DFT results

Q: What does DFT (PBEsol) give for ordered AlAs0.375P0.125Sb0.5 (R-3m, No. 166)?
A: The V/N is 20.2 Å³/atom.

Q: What does DFT-LDA give for Pt substituting for Ir in Mo2Ir3Rh3 (P-6m2) (1 in 9)?
A: The average DOS within approximately ±0.4 eV of the Fermi level is 0.776 states/eV per atom.

Q: What does HSE12s give for the (10-10) facet of Zn3PtSc3Si2 (P-62m, No. 189) (5.6 Å film) (remark: doubtful: it includes the strain energy of another functional's geometry)?
A: The surface formation energy is 1.67 J m⁻².

Task: estimate the r2SCAN meta-GGA result for the (0 1 0) facet of CoMnB2 (Pmc21, No. 26) (7.9 Å film).
Answer: mean NN distance 1.911 angstrom, vertical distance between the film's topmost and bottommost nuclei 6.879 angstrom and closest atom–atom distance 1.638 angstrom

Task: estimate the DFT (PBEsol) result for Al5PdZr (P4/mmm, No. 123).
Answer: average DOS within approximately ±0.4 eV of the Fermi level 0.393 states/eV per atom

Q: What does HSE06 hybrid DFT give for the (0 0 1) facet of InCuAu3 (P21/c, No. 14) (8.3 Å film)?
A: The calculated Eg is 0.00 eV.

Q: What does HSE06 hybrid DFT give for RhZrMg2 (C2/m, No. 12)?
A: The average DOS within approximately ±0.4 eV of the Fermi level is 0.422 states/eV per atom.

Q: What does r2SCAN meta-GGA give for a Sc_W center in hexagonal tungsten trioxide (P6/mmm, No. 191) (1 in 6)?
A: The calculated largest gap near EF is 0.551 eV and the calculated energy separation between the highest filled and lowest empty states is 0.000 eV.
Measurements on WO3 (hexagonal, P6/mmm) find an optical gap of 3.17 eV (nanostructure, hydrothermal nanosheet film grown with 20% ethanol, UV-Vis Tauc plot).

Task: estimate the r2SCAN meta-GGA result for ordered In0.5Ga0.5AlBP3 (P1, No. 1).
Answer: reciprocal of the direction-averaged inverse hole effective mass 0.293 m0, Voigt–Reuss–Hill shear modulus 65.47 GPa, VRH Young's modulus 161.3 GPa, excess enthalpy over a mechanical mixture of Cm InAlBP3 and Cm GaAlBP3 8.281 meV per atom, ν_VRH 0.232 and Vickers hardness HV from an empirical formula 9.887 GPa

Task: estimate the optB88-vdW result for Y5Si3 (P63/mcm, No. 193).
Answer: average DOS within approximately ±0.4 eV of the Fermi level 0.668 states/eV per atom

Task: estimate the r2SCAN meta-GGA result for Y5S6 (C2/m, No. 12).
Answer: E_form -2.41 eV atom⁻¹

Q: What does DFT (PBEsol) give for a Ca_K center (12-fold site) in potassium μ-oxo-bis(pentachlororuthenate(IV)) (I4/mmm, No. 139) (12.5% Ca) (remark: doubtful: the result may have an error that comes from the set-up or the analysis)?
A: The mean distance between the dopant and its 12 nearest neighbours is 3.333 angstrom.